## VMnZn6 [P4/mmm], -1.6% biaxial strain in the (001) plane
DFT-PBEsol results
remark: doubtful
out-of-plane strain ε⊥ for the (001) orientation: 1.596 %

## hexagonal NiCu [P-6m2, No. 187]
DFT-PBEsol results
average vF: 3.474 10⁵ m/s
ħω_p (directional average): 5.472 eV
Drude plasma frequency for light polarized in the basal plane: 5.860 eV
Drude plasma energy ħω_p along the c axis: 4.600 eV
orientation-averaged ρλ product: 6.723 10⁻¹⁶ Ω m²
ab-plane ρ × λ: 5.694 10⁻¹⁶ Ω m²

## monoclinic Ge8S3Se3Te2 [Pm, No. 6]
rev-vdW-DF2 results
E_f: -0.23 eV per atom

## FeSi-type RuGe, -3% uniaxial strain along [110], other dimensions held
DFT-PBEsol results
strain energy Es: 14.77 meV atom⁻¹
uniaxial stress (tension positive): -11.34 GPa